Calculated properties

Within r²SCAN+D4, Sc4SbTe3 [I4/mmm] is found to have a ρλ figure of merit of 16.9 10⁻¹⁶ Ω m², a minimum ρλ over the transport axes of 13.3 10⁻¹⁶ Ω m², a ρλ along the worst axis of 36.3 10⁻¹⁶ Ω m² and a transport spin polarization (negative if minority spins dominate) of 0.00 %.
YRhGa3Ge [I4/mmm] was studied in DFT-r2SCAN, where its ρλ figure of merit equals 17.3 10⁻¹⁶ Ω m², its minimum ρλ over the transport axes equals 16.1 10⁻¹⁶ Ω m², its ρλ along the worst axis equals 20.3 10⁻¹⁶ Ω m² and its transport spin polarization (negative if minority spins dominate) equals 0.00 %.
MgIn5O8 [F-43m] was studied in DFT-r2SCAN, where its ρλ figure of merit equals 43.3 10⁻¹⁶ Ω m², its minimum ρλ over the transport axes equals 43.3 10⁻¹⁶ Ω m², its ρλ along the worst axis equals 43.3 10⁻¹⁶ Ω m² and its transport spin polarization (negative if minority spins dominate) equals 0.00 %.
MAB phase Mn2AlB2 was studied in DFT-r2SCAN, where its ρλ figure of merit equals 14.0 10⁻¹⁶ Ω m², its minimum ρλ over the transport axes equals 13.0 10⁻¹⁶ Ω m², its ρλ along the worst axis equals 16.1 10⁻¹⁶ Ω m² and its transport spin polarization (negative if minority spins dominate) equals 0.00 %.
Within DFT-r2SCAN, TbMn2Ge2 [I4/mmm] is found to have a ρλ figure of merit of 36.8 10⁻¹⁶ Ω m², a minimum ρλ over the transport axes of 33.9 10⁻¹⁶ Ω m², a ρλ along the worst axis of 38.4 10⁻¹⁶ Ω m² and a transport spin polarization (negative if minority spins dominate) of 0.00 %.